Simulation summary

When cesium rubidium magnesium hydride (Cs2RbMg3H9) [R-3m] is calculated with hybrid DFT (HSE06) (remark: doubtful: it includes the strain energy of another functional's geometry), the energy of mixing from CsMgH3 and RbMgH3 in the R-3m structure is 0.489 meV/atom.